Ag$_{2}$SbY$_{5}$ in I4/mcm, No. 140, (100) slab; r²SCAN+rVV10; workfunction 3.21 eV
Ce$_{2}$O$_{6}$Th in Immm, No. 71, (110) slab; the study of adsorption in HSE06+D4 (starting from r²SCAN's structures); HSE06-D4 adsorption energy of CO -0.33 eV
ordered W$_{0.5}$Mo$_{0.5}$O$_{3}$ in P2$_{1}$, No. 4; r²SCAN+U+rVV10; calculated E$_{g}$^dir 2.36 eV
AsGaO$_{4}$ in P2/c, No. 13; r²SCAN+rVV10; splitting between the lowest and next conduction bands at the conduction band minimum 2.97 eV; minimum splitting between the top two valence bands near the VBM 0.13 eV; hole effective mass in the lightest direction 2.25 m_e; effective hole mass m$_{h}$* along the direction of largest mass 10.75 m_e; depth of the highest opposite-spin valence state below the valence band maximum 0.00 eV; VB1–VB2 splitting at the VBM 0.37 eV
GeMn in P6$_{3}$/mmc, No. 194, (10$\bar{1}$0) slab; r²SCAN; workfunction 4.72 eV
Au$_{7}$CsY$_{2}$ in R$\bar{3}$m, No. 166; r²SCAN; volume 27.9 Å3/atom
CoMn$_{2}$Ni in Fm$\bar{3}$m, No. 225; r²SCAN; G-modulus 109 GPa; E 274 GPa
Cu$_{2}$FeInSe$_{4}$ in I$\bar{4}$2m, No. 121; r²SCAN+rVV10; formation energy -0.42 eV atom⁻¹
B$_{4}$TiW$_{2}$ in Immm, No. 71, rich: B; r²SCAN; surface energy γ of the lowest-energy face in its most stable termination at the boron-rich limit 2.54 J/m^2; B-rich-limit work function ϕ of the energetically favoured termination of the easiest-to-form face 4.61 eV
Cu11As in P-3m1; r²SCAN; volume 11.8 Å3/atom
Al$_{2}$AuLi in Fm$\bar{3}$m, No. 225; r²SCAN; formation energy -0.38 eV atom⁻¹
Al$_{6}$IrLi$_{3}$Ru$_{2}$ in P$\bar{3}$m1, No. 164, (10$\bar{1}$2) slab; r²SCAN; E$_{surf}$ 1.44 J/m^2
Gd15TiO24 in C2; r²SCANh; energy gap at the r²SCANh level 1.83 eV; ΔE$_{g}$ (smallest vertical gap minus band gap, r²SCANh) 0.18 eV
CsPaAsP in R-3m; r²SCAN; theoretical density 6.06 g/cm3; ΔE vs. competing phases 9 meV atom⁻¹; cohesive energy E$_{c}$ 4.35 eV atom⁻¹
Al$_{3}$FeNb$_{2}$ in R$\bar{3}$m, No. 166; r²SCAN; maximum on-site magnetic moment 2.44 μ_B; net magnetization 0.34 T; Fermi-level spin polarization magnitude 16 %; min(E$_{non}$-FM) − E$_{FM}$ 44 meV per magnetic atom
Cl$_{6}$MgZn$_{2}$ in Pmmn, No. 59, (001) slab; r²SCAN+rVV10; IP 8.15 eV